transition-state theory on optB88-vdW//r²SCAN+rVV10 gives the reaction O-H* + HfCpCl3 → O-Hf(C5H5)Cl2* + HCl (HfCpCl3 = trichloro(cyclopentadienyl)hafnium) at a full inhibitor layer of bis(dimethylamino)dimethylsilane (bound by SiMe2(NMe2)2 + H* → SiC4H12N* + C2H7N; 2.1 per nm²), less one molecule per cell, on amorphous SiO2 with 4.1 OH per nm² (1.45 nm² cell, gas at 10 Pa) (remark: not checked against measurements; one patch of a glass that a learned potential made; the reference layer relaxed to a lower form; the slab has a lower form; with estimated vibrations) a log10 of the net rate per site in s⁻¹ at 150 °C, ignoring competing reactions of 2.0, a log10 of the net rate per site in s⁻¹ at 250 °C, ignoring competing reactions of 1.4 and a log10 of the net rate per site in s⁻¹ at 350 °C, ignoring competing reactions of 1.0.